Formula & Space group & System & Functional & Remark & Result \\
\hline
SiSn & P63mc & - & HSE & - & bulk modulus B0 65 GPa \\
BaCaSn2O6 & P4/mmm & - & MACE-MPA-0 (machine-learned potential) & - & volume 14.0 Å3/atom \\
La4AsSe7 & P-4m2 & at the lattice parameters of La4AsTe7 & GGA-PBEsol & - & calculated VBM–CBM gap 0.00 eV \\
Ti6Sb2O & C2/m & - & DFT-LDA & - & N(E) within ~0.2 eV of EF 0.873 states/eV per atom \\
BaAg2ZnSn & Imm2 & - & HISS & - & N(E) within ~0.2 eV of EF 0.273 states/eV per atom \\
NaAgBaSe2 & Cmme & at the lattice parameters of BaAgCuSe2 & r²SCAN+D3(BJ) & - & reciprocal of the direction-averaged inverse hole effective mass 0.559 m0 \\
Cr4NiGaC2 & P-6m2 & +1.5% uniaxial strain along [11-20] & GGA-PBEsol & doubtful: two programs disagree under PBEsol & k (589 nm) 3.877 \\
PtN2O2 & R-3m & uniaxial [1-100] strain of +2.4% & r²SCAN+D3(BJ) & - & strong optical absorption onset E_onset at 10 μm⁻¹ 2.469 eV; reflectivity at 589 nm 21.66 %; n(589 nm) 2.741; k (589 nm) 0.002; n(193 nm) 1.551; k (193 nm) 1.129 \\
In2Fe3 & R-3m & - & MACE-MPA-0 (machine-learned potential) & - & formation energy per atom 0.11 eV per atom \\
Pd12VTa2 & I4/m & - & SevenNet-0 (machine-learned potential) & - & lowest zone-center optical phonon frequency (negative if imaginary) -28.26 cm-1 \\
AlZn2NaSe4 & I-42m & - & GGA-PBEsol & - & volume 24.3 Å3/atom \\
TiCaSrO4 & Cmcm & - & HSE & doubtful & reciprocal of the direction-averaged inverse hole effective mass 1.366 m0 \\
Co6FeHf2 & C2/m & +2% isotropic strain within the (010) plane & GGA-PBEsol & doubtful & strain energy Es 9.529 meV atom⁻¹ \\
BaLuCuTe3 & Cmcm & - & PET-OMAD-S (machine-learned potential) & - & lowest zone-center optical phonon frequency (negative if imaginary) 21.52 cm-1 \\
BaY2S2 & I4/mmm & - & r²SCAN & - & volume 29.2 Å3/atom \\
Al2MnTa & P4/mmm & - & HSE & doubtful: it relaxed to a cell whose proportions differ from the given one's by over 8%; without LO-TO splitting & top zone-centre optical mode 283 cm-1 \\
GeSiO4 & I4_1md & +3% isotropic strain within the (001) plane & HSE & - & calculated VBM–CBM gap 4.96 eV \\
Sn4Rh & P3_121 & - & r²SCAN-L & - & calculated VBM–CBM gap 0.00 eV \\
TlCsCl3 & Pm-3m & - & optB86b-vdW & - & volume 33.1 Å3/atom \\
CuNi2Al4Co & P4mm & - & GGA-PBEsol & - & elastic stiffness constant C13 138.3 GPa; elastic stiffness constant C33 211.3 GPa; elastic stiffness constant C44 126.0 GPa; maximum local spin moment 0.479 μ_B; νH 0.295; speed of sound (longitudinal, polycrystalline) 6.643 km/s \\
Zr5Se4 & I4/m & - & r²SCAN & - & bulk modulus B0 84 GPa \\
SbAlCl6 & C2/m & - & AK13 & - & calculated VBM–CBM gap 4.25 eV \\
SnS & Amm2 & - & HSE & - & N(E) within ~0.2 eV of EF 0.028 states/eV per atom \\
Ti3SrBa2O9 & Cm & - & SevenNet-l3i5 (machine-learned potential) & - & lowest zone-center optical phonon frequency (negative if imaginary) 68.04 cm-1 \\